First-principles data

formula & symmetry & theory & remark & enthalpy of formation [eV/atom] \\
\hline
tetragonal F$_{6}$NaPdTl$_{2}$ & I4/mmm, No. 139 & GGA-PBEsol & - & -1.73 \\
monoclinic Au$_{5}$Ir & C2/m, No. 12 & LAK & doubtful: it includes the strain energy of another functional's geometry & 0.25 \\
CrNbO3 & R-3c & GGA-PBEsol & - & -1.96 \\
rhombohedral Mg$_{2}$NSc & R$\bar{3}$m, No. 166 & DFT-LDA & - & -0.54 \\
tetragonal Cs$_{3}$NiO$_{2}$ & P4$_{2}$/mnm, No. 136 & WC & doubtful: it includes the strain energy of another functional's geometry & -0.99 \\
Pb7SSe5Te & R3m & r²SCAN & - & -0.65 \\
trigonal CuIn$_{3}$Sc$_{2}$ & P3m1, No. 156 & r2SCAN+D3(BJ)-ATM & - & -0.43 \\
tetragonal Ge$_{2}$In$_{4}$La$_{2}$Rh & I4/mmm, No. 139 & MACE-MPA-0 (machine-learned potential) & - & -0.57 \\